Computed values

CaPo (space group P63/mmc) by HSE => calculated least direct gap 2.40 eV
Al2GaAs3 (space group Cmc21) by HSE => calculated least direct gap 2.14 eV, calculated band gap with spin-orbit coupling 1.90 eV, density 4.20 g/cm³, energy above competing phases 10 meV/atom
Ti4La4PbO15 (space group P-3c1) by r²SCAN => calculated least direct gap 2.99 eV
3C-SiC by HSE => calculated least direct gap 5.72 eV, density 3.24 g/cm³, energy above competing phases -275 meV/atom; vs experiment: smallest direct gap = 5.8 eV (3C, X5v-X1c critical point transition, assigned with band calculation, reflectivity), density = 3.2 g/cm³ (cubic, 298 K)
TaCs3Te2S2 (space group Pnma) by HSE => calculated least direct gap 2.81 eV
two-layer pseudowollastonite (CaSiO3) (space group C2/c) by HSE => calculated least direct gap 6.59 eV
ordered PbI1.5Cl0.5 (space group Pmn21) by HSE => calculated least direct gap 3.28 eV, calculated band gap with spin-orbit coupling 2.33 eV
W3HfO8 (space group P3m1) by HSE => calculated least direct gap 2.12 eV, calculated band gap with spin-orbit coupling 1.94 eV
Cu2BiO4 (space group I41/a) by r2SCAN+U => calculated least direct gap 0.53 eV
CsHTe (space group I4/m) by HSE => calculated least direct gap 2.98 eV
In16O17 (space group Amm2) by HSE => calculated least direct gap 1.41 eV
In2W3O12 (space group Pm) by HSE => calculated least direct gap 5.78 eV